Simulation summary

Q: What does optPBE-vdW give for Sr2Au2Zn3Si3 (space group C2) (remark: doubtful: the cell and its end members may not have kept one structure)?
A: The E_mix (ref. SrAuZn3 and SrAuSi3, both I4mm) is 24.93 meV/atom.